First-principles data

BN in F-43m, vacancy-S pair (VB–SN), ground-state configuration in each charge state | DD-r2SCAN (remark: not checked against measurements) | lowest principal value of the defect elastic dipole, q = -2, Fermi energy at the valence-band maximum (expansion positive): 12.2 eV | P2 (principal elastic dipole components ordered P1 ≤ P2 ≤ P3, positive = expansive), q = -2, EF = E_VBM: 29.0 eV | most positive principal value of the elastic dipole tensor for charge state -2, Fermi level pinned at the VBM (positive for an expansive defect): 29.0 eV
cubic Y2O3, O-Si pair (O_i–Si_Y), ground-state configuration in each charge state | DD-r2SCAN (remark: not checked against measurements) | lowest principal value of the defect elastic dipole, q = -1, Fermi energy at the valence-band maximum (expansion positive): -4.7 eV | P2 (principal elastic dipole components ordered P1 ≤ P2 ≤ P3, positive = expansive), q = -1, EF = E_VBM: -1.5 eV | most positive principal value of the elastic dipole tensor for charge state -1, Fermi level pinned at the VBM (positive for an expansive defect): 15.9 eV
zinc-blende ZnS, substitutional Ag on the Zn site (AgZn), ground-state configuration in each charge state | HSE06 (remark: not checked against measurements) | lowest principal value of the defect elastic dipole, q = +1, Fermi energy at the valence-band maximum (expansion positive): 1.8 eV | P2 (principal elastic dipole components ordered P1 ≤ P2 ≤ P3, positive = expansive), q = +1, EF = E_VBM: 2.5 eV | most positive principal value of the elastic dipole tensor for charge state +1, Fermi level pinned at the VBM (positive for an expansive defect): 7.0 eV
sapphire (Al2O3), Zn-Hf pair (ZnAl–HfAl), ground-state configuration in each charge state | DD-r2SCAN (remark: the supercell may bias an open shell's anisotropy; not checked against measurements) | lowest principal value of the defect elastic dipole, q = +1, Fermi energy at the valence-band maximum (expansion positive): 23.2 eV | P2 (principal elastic dipole components ordered P1 ≤ P2 ≤ P3, positive = expansive), q = +1, EF = E_VBM: 27.4 eV | most positive principal value of the elastic dipole tensor for charge state +1, Fermi level pinned at the VBM (positive for an expansive defect): 30.6 eV
wurtzite GaN in P63mc, N-Al pair (N_i–Al_Ga), ground-state configuration in each charge state | HSE06 (remark: not checked against measurements) | lowest principal value of the defect elastic dipole, q = +1, Fermi energy at the valence-band maximum (expansion positive): 9.9 eV | P2 (principal elastic dipole components ordered P1 ≤ P2 ≤ P3, positive = expansive), q = +1, EF = E_VBM: 11.4 eV | most positive principal value of the elastic dipole tensor for charge state +1, Fermi level pinned at the VBM (positive for an expansive defect): 19.4 eV
zinc-blende InP, interstitial Sn atom (Sn_i), in the lowest-lying minimum on its diffusion path | PBEsol (remark: a rival form or path lies close; the same calculation in r2SCAN missed its lab check) | lowest eigenvalue of the elastic dipole tensor in charge state 0 (positive for lattice expansion): 6.4 eV | intermediate principal elastic dipole component, charge 0 (sign convention: positive = expansive): 14.2 eV | elastic dipole tensor, max. principal value (q = 0, > 0 for expansion): 21.3 eV
Si2N2O in Cmc21, F on O's site next to N on O's site, in its lowest form at each charge | r²SCAN (remark: the supercell may bias an open shell's anisotropy; not checked against measurements) | lowest principal value of the defect elastic dipole, q = +1, Fermi energy at the valence-band maximum (expansion positive): -0.9 eV | P2 (principal elastic dipole components ordered P1 ≤ P2 ≤ P3, positive = expansive), q = +1, EF = E_VBM: 0.8 eV | most positive principal value of the elastic dipole tensor for charge state +1, Fermi level pinned at the VBM (positive for an expansive defect): 3.9 eV
monoclinic ZrO2, substitutional vanadium on the Zr site, ground-state configuration in each charge state | r²SCAN (remark: not checked against measurements) | lowest principal value of the defect elastic dipole, q = +1, Fermi energy at the valence-band maximum (expansion positive): -14.4 eV | P2 (principal elastic dipole components ordered P1 ≤ P2 ≤ P3, positive = expansive), q = +1, EF = E_VBM: -5.8 eV | most positive principal value of the elastic dipole tensor for charge state +1, Fermi level pinned at the VBM (positive for an expansive defect): 3.1 eV
4H-SiC, vacancy-Ti pair (VSi–TiSi), ground-state configuration in each charge state | r²SCAN (remark: not checked against measurements) | lowest principal value of the defect elastic dipole, q = -2, Fermi energy at the valence-band maximum (expansion positive): 7.2 eV | P2 (principal elastic dipole components ordered P1 ≤ P2 ≤ P3, positive = expansive), q = -2, EF = E_VBM: 11.2 eV | most positive principal value of the elastic dipole tensor for charge state -2, Fermi level pinned at the VBM (positive for an expansive defect): 15.8 eV
CuAu-I ordered InGaAs2 in P-4m2, interstitial Au atom (Au_i), ordered alloy, lowest-energy configuration along the migration path | HSE06 (remark: a rival form or path lies close; not checked against measurements) | lowest principal value of the defect elastic dipole, q = +1, Fermi energy at the valence-band maximum (expansion positive): 7.5 eV | P2 (principal elastic dipole components ordered P1 ≤ P2 ≤ P3, positive = expansive), q = +1, EF = E_VBM: 13.8 eV | most positive principal value of the elastic dipole tensor for charge state +1, Fermi level pinned at the VBM (positive for an expansive defect): 16.8 eV
monoclinic HfO2, Sn-Mg pair (SnHf–MgHf), ground-state configuration in each charge state | r²SCAN (remark: not checked against measurements) | lowest eigenvalue of the elastic dipole tensor in charge state 0 (positive for lattice expansion): -5.4 eV | intermediate principal elastic dipole component, charge 0 (sign convention: positive = expansive): -1.2 eV | elastic dipole tensor, max. principal value (q = 0, > 0 for expansion): 5.5 eV
zircon-type HfSiO4, N-F pair (NO–FO), ground-state configuration in each charge state | HSE06 (remark: the supercell may bias an open shell's anisotropy; not checked against measurements) | lowest principal value of the defect elastic dipole, q = +1, Fermi energy at the valence-band maximum (expansion positive): -0.4 eV | P2 (principal elastic dipole components ordered P1 ≤ P2 ≤ P3, positive = expansive), q = +1, EF = E_VBM: 6.2 eV | most positive principal value of the elastic dipole tensor for charge state +1, Fermi level pinned at the VBM (positive for an expansive defect): 11.2 eV
Cu2O in Pn-3m, N on O's site next to N on O's site, in its lowest form at each charge | HSE06 (remark: the spin is unsure; the supercell may bias an open shell's anisotropy; not checked against measurements) | lowest principal value of the defect elastic dipole, q = +1, Fermi energy at the valence-band maximum (expansion positive): -4.1 eV | P2 (principal elastic dipole components ordered P1 ≤ P2 ≤ P3, positive = expansive), q = +1, EF = E_VBM: -2.4 eV | most positive principal value of the elastic dipole tensor for charge state +1, Fermi level pinned at the VBM (positive for an expansive defect): -0.3 eV
monoclinic Ga2O3, Li-Hf pair (LiGa–HfGa), ground-state configuration in each charge state | HSEsol (remark: the supercell may bias an open shell's anisotropy; not checked against measurements) | lowest eigenvalue of the elastic dipole tensor in charge state 0 (positive for lattice expansion): 9.8 eV | intermediate principal elastic dipole component, charge 0 (sign convention: positive = expansive): 12.3 eV | elastic dipole tensor, max. principal value (q = 0, > 0 for expansion): 14.3 eV
2H-AlN, Zr-Hf pair (ZrAl–HfAl), ground-state configuration in each charge state | r²SCAN (remark: not checked against measurements) | lowest principal value of the defect elastic dipole, q = +1, Fermi energy at the valence-band maximum (expansion positive): 20.4 eV | P2 (principal elastic dipole components ordered P1 ≤ P2 ≤ P3, positive = expansive), q = +1, EF = E_VBM: 24.0 eV | most positive principal value of the elastic dipole tensor for charge state +1, Fermi level pinned at the VBM (positive for an expansive defect): 25.8 eV
cubic Sc2O3, interstitial W atom (W_i), in the lowest-lying minimum on its diffusion path | r²SCAN (remark: the supercell may bias an open shell's anisotropy; not checked against measurements) | lowest principal value of the defect elastic dipole, q = +2, Fermi energy at the valence-band maximum (expansion positive): 13.7 eV | P2 (principal elastic dipole components ordered P1 ≤ P2 ≤ P3, positive = expansive), q = +2, EF = E_VBM: 16.3 eV | most positive principal value of the elastic dipole tensor for charge state +2, Fermi level pinned at the VBM (positive for an expansive defect): 17.9 eV
anatase TiO2 in I41/amd, interstitial Ag atom (Ag_i), in the lowest-lying minimum on its diffusion path | HSE06 (remark: the supercell may bias an open shell's anisotropy; not checked against measurements) | lowest principal value of the defect elastic dipole, q = +2, Fermi energy at the valence-band maximum (expansion positive): 11.1 eV | P2 (principal elastic dipole components ordered P1 ≤ P2 ≤ P3, positive = expansive), q = +2, EF = E_VBM: 17.9 eV | most positive principal value of the elastic dipole tensor for charge state +2, Fermi level pinned at the VBM (positive for an expansive defect): 17.9 eV
α-quartz SiO2 in P3221, Mg on Si's site next to S on O's site, in its lowest form at each charge | r²SCAN (remark: not checked against measurements) | lowest eigenvalue of the elastic dipole tensor in charge state 0 (positive for lattice expansion): -5.6 eV | intermediate principal elastic dipole component, charge 0 (sign convention: positive = expansive): 2.5 eV | elastic dipole tensor, max. principal value (q = 0, > 0 for expansion): 13.2 eV
HfZrO4 in Pc, Sr-Sr pair (SrHf–SrHf), ordered alloy, lowest-energy configuration for each charge state | HSE06 (remark: not checked against measurements) | lowest principal value of the defect elastic dipole, q = -2, Fermi energy at the valence-band maximum (expansion positive): 29.2 eV | P2 (principal elastic dipole components ordered P1 ≤ P2 ≤ P3, positive = expansive), q = -2, EF = E_VBM: 39.1 eV | most positive principal value of the elastic dipole tensor for charge state -2, Fermi level pinned at the VBM (positive for an expansive defect): 43.1 eV
c-Si, Ga-Au pair (GaSi–AuSi), ground-state configuration in each charge state | r²SCAN | lowest principal value of the defect elastic dipole, q = +1, Fermi energy at the valence-band maximum (expansion positive): -0.2 eV | P2 (principal elastic dipole components ordered P1 ≤ P2 ≤ P3, positive = expansive), q = +1, EF = E_VBM: 1.8 eV | most positive principal value of the elastic dipole tensor for charge state +1, Fermi level pinned at the VBM (positive for an expansive defect): 9.6 eV
zinc-blende GaAs in F-43m, vacancy-Zn pair (VAs–ZnGa), ground-state configuration in each charge state | r²SCAN | lowest principal value of the defect elastic dipole, q = +2, Fermi energy at the valence-band maximum (expansion positive): 7.1 eV | P2 (principal elastic dipole components ordered P1 ≤ P2 ≤ P3, positive = expansive), q = +2, EF = E_VBM: 9.8 eV | most positive principal value of the elastic dipole tensor for charge state +2, Fermi level pinned at the VBM (positive for an expansive defect): 9.8 eV
diamond (C), Cr on a lattice site (CrC), ground-state configuration in each charge state | HSE06 | lowest principal value of the defect elastic dipole, q = -1, Fermi energy at the valence-band maximum (expansion positive): 27.6 eV | P2 (principal elastic dipole components ordered P1 ≤ P2 ≤ P3, positive = expansive), q = -1, EF = E_VBM: 27.6 eV | most positive principal value of the elastic dipole tensor for charge state -1, Fermi level pinned at the VBM (positive for an expansive defect): 33.7 eV
diamond-cubic Ge, Ni on a lattice site (NiGe), ground-state configuration in each charge state | r²SCAN | lowest principal value of the defect elastic dipole, q = -2, Fermi energy at the valence-band maximum (expansion positive): -4.9 eV | P2 (principal elastic dipole components ordered P1 ≤ P2 ≤ P3, positive = expansive), q = -2, EF = E_VBM: -4.0 eV | most positive principal value of the elastic dipole tensor for charge state -2, Fermi level pinned at the VBM (positive for an expansive defect): 2.5 eV
zinc-blende GaP in F-43m, vacancy-N pair (VGa–NP), ground-state configuration in each charge state | DD-r2SCAN (remark: not checked against measurements) | lowest principal value of the defect elastic dipole, q = -3, Fermi energy at the valence-band maximum (expansion positive): -15.9 eV | P2 (principal elastic dipole components ordered P1 ≤ P2 ≤ P3, positive = expansive), q = -3, EF = E_VBM: -15.9 eV | most positive principal value of the elastic dipole tensor for charge state -3, Fermi level pinned at the VBM (positive for an expansive defect): -9.0 eV